First-principles data

[r²SCAN+rVV10] monoclinic VRbCl6 (C2/m, no. 12): energy above the ground-state hull = 51 meV per atom, cohesion energy = 3.24 eV per atom, mass per unit volume = 2.61 g/cm^3
[r2SCAN] K2NHS2O7 (P21/c): minimum N–H interatomic distance = 1.03 angstrom, minimum N–O interatomic distance = 1.45 angstrom, minimum S–O interatomic distance = 1.45 angstrom, minimum K–O interatomic distance = 2.71 angstrom
[r²SCAN+rVV10] cubic ZnYb2Se4 (Fd-3m, no. 227): atomic volume = 25.7 Å³ per atom
[r2SCAN] rhombohedral AgNi3Sb8 (R-3, no. 148): density of states at the Fermi energy including spin-orbit interaction = 0.32 per eV per atom
[r²SCAN+rVV10] rhombohedral Na3K3GeI8 (R-3m, no. 166): heat of formation = -1.31 eV per atom
[r2SCAN] monoclinic Sn4Al2Ca3 (C2/m, no. 12): density of states at the Fermi energy including spin-orbit interaction = 0.14 per eV per atom
[r²SCAN+SOC] HfW2O8 (P213): VB spin splitting = 2 meV, conduction band spin-splitting energy = 60 meV, spin-splitting strength α in the conduction band = 0.41 eV Å
[r²SCAN shifted to the HSE06 gap] Hf2N2Se (P63/mmc): calculated absorption onset relative to the band gap = 2.09 eV, direct absorption edge (α = 10 μm⁻¹) = 3.72 eV, linear absorption coefficient (direct transitions, 589 nm) = 0.00 per μm, ideal PCE at 0.5 μm absorber thickness (direct transitions only) = 0.7 %
[r2SCAN] monoclinic SrLi2Rb2F7 (C2/m, no. 12): atomic volume = 14.1 Å³ per atom
[r²SCAN+U] monoclinic CoP2O6 (C2/c, no. 15): ΘCW = 0.007 K
[r2SCAN] orthorhombic CdRaF4 (Cmc21, no. 36): heat of formation = -3.27 eV per atom
[r²SCAN+rVV10] tetragonal CdCaK2Sb2 (P-4m2, no. 115): mean atoms-in-molecules (AIM) charge on K = 0.76 e, mean atoms-in-molecules (AIM) charge on Ca = 1.35 e, mean atoms-in-molecules (AIM) charge on Cd = 0.09 e, mean atoms-in-molecules (AIM) charge on Sb = -1.48 e
[r2SCAN] orthorhombic Sn2Sr3O7 (Cmcm, no. 63): effective mass of electrons along the crystallographic c axis = 0.34 m_0, electron effective mass along the b axis = 0.37 m_0, conduction-band effective mass along a = 0.66 m_0
[r2SCAN] trigonal Cu3MgSc2 (P-3m1, no. 164): mean atoms-in-molecules (AIM) charge on Sc = 1.50 e, mean atoms-in-molecules (AIM) charge on Mg = 1.53 e, mean atoms-in-molecules (AIM) charge on Cu = -1.51 e
[r2SCAN] tetragonal Al2PtIrNi2Mn2 (P-4m2, no. 115): heat of formation = -0.68 eV per atom
[r2SCAN] rhombohedral Ga4Cu2NiSr (R-3m, no. 166): ratio of absorption cross-section to particle volume for a small sphere suspended in water at wavelengths of 400 to 700 nm = 19 μm²/μm³, ratio of absorption cross-section to particle volume for a small sphere suspended in water at wavelengths of 700 to 1350 nm = 4.8 μm²/μm³